Calculated properties

SrY2H8 in P4/mmm was studied in vdW-DF-C09, where its lowest optical phonon frequency at Γ (imaginary shown as negative) equals -956.8 cm⁻¹.
Nb2VC in P6_3/mmc was studied in SevenNet-l3i5 (machine-learned potential), where its lowest optical phonon frequency at Γ (imaginary shown as negative) equals 42.43 cm⁻¹.
Within SevenNet-0 (machine-learned potential), Nb6C5S in P-31m is found to have a lowest optical phonon frequency at Γ (imaginary shown as negative) of -43.72 cm⁻¹.
Within GFN1-xTB (tight binding), Ag5FCl4 in I4/mmm is found to have a lowest optical phonon frequency at Γ (imaginary shown as negative) of -51.11 cm⁻¹.
Cu5AgSe in P4/mmm was studied in GGA-PBEsol, where its lowest optical phonon frequency at Γ (imaginary shown as negative) equals 89.85 cm⁻¹.
Co2Pt2PdNi in P4mm was studied in MACE-MPA-0 (machine-learned potential), where its lowest optical phonon frequency at Γ (imaginary shown as negative) equals 70.54 cm⁻¹.
TiV3Co4Ge4 in Pm was studied in MACE-MPA-0 (machine-learned potential), where its lowest optical phonon frequency at Γ (imaginary shown as negative) equals 75.43 cm⁻¹.
ScMnC2 in P4/nmm was studied in HSE06 hybrid DFT (remark: doubtful), where its lowest optical phonon frequency at Γ (imaginary shown as negative) equals 83.37 cm⁻¹.
Within PET-OMAD-S (machine-learned potential), Ag2ClI in P3m1 is found to have a lowest optical phonon frequency at Γ (imaginary shown as negative) of 18.06 cm⁻¹.
Ni3Ag7 in C2/m was studied in PET-OMat-S (machine-learned potential), where its lowest optical phonon frequency at Γ (imaginary shown as negative) equals 53.53 cm⁻¹.
Within PET-OMat-S (machine-learned potential), Y4Li2InGa in R-3m is found to have a lowest optical phonon frequency at Γ (imaginary shown as negative) of 74.15 cm⁻¹.
Within rVV10, C10H14O4Pt in P-1 (2 GPa) is found to have a lowest optical phonon frequency at Γ (imaginary shown as negative) of 43.83 cm⁻¹.
YTaN2O in C2/m was studied in MACE-MPA-0 (machine-learned potential), where its lowest optical phonon frequency at Γ (imaginary shown as negative) equals -142.3 cm⁻¹.
Within MACE-MPA-0 (machine-learned potential), Sr2Rh4NiSb3 in P-4m2 is found to have a lowest optical phonon frequency at Γ (imaginary shown as negative) of 50.97 cm⁻¹.
VMoSi in Pnma was studied in PET-OMat-S (machine-learned potential), where its lowest optical phonon frequency at Γ (imaginary shown as negative) equals 114.2 cm⁻¹.
Within PET-OMat-S (machine-learned potential), PbGd2NiO5 in Immm is found to have a lowest optical phonon frequency at Γ (imaginary shown as negative) of -120.7 cm⁻¹.
KAsO3 (potassium metaarsenate) in Immm was studied in MACE-MPA-0 (machine-learned potential), where its lowest optical phonon frequency at Γ (imaginary shown as negative) equals -93.24 cm⁻¹.
NbV5 in P-3m1 was studied in MACE-MPA-0 (machine-learned potential), where its lowest optical phonon frequency at Γ (imaginary shown as negative) equals 146.7 cm⁻¹.
Within GGA-PBEsol, Ag3SO4F in P-43m is found to have a lowest optical phonon frequency at Γ (imaginary shown as negative) of 30.84 cm⁻¹, a mean electronic dielectric constant ε_∞ of 3.933, an isotropically averaged refractive index n(λ → ∞) of 1.983 and a refractive index difference n_e − n_o of 0.000.
Mg2ZnHg3O6 in C2/m was studied in r2SCAN meta-GGA, where its lowest optical phonon frequency at Γ (imaginary shown as negative) equals 82.40 cm⁻¹.
Within PET-MAD-S 1.6 (machine-learned potential), Ir3PtCu2Al10 in Amm2 is found to have a lowest optical phonon frequency at Γ (imaginary shown as negative) of -42.47 cm⁻¹.
Within GGA-PBEsol, β-brass (CuZn) (under biaxial strain of -0.75% in the (111) plane) is found to have a lowest optical phonon frequency at Γ (imaginary shown as negative) of 206.8 cm⁻¹.
Within GGA-PBEsol, NbCoNO in P4/nmm is found to have a lowest optical phonon frequency at Γ (imaginary shown as negative) of -193.8 cm⁻¹.
Mo2RuCo in P4/mmm was studied in GGA-PBEsol, where its lowest optical phonon frequency at Γ (imaginary shown as negative) equals 122.3 cm⁻¹.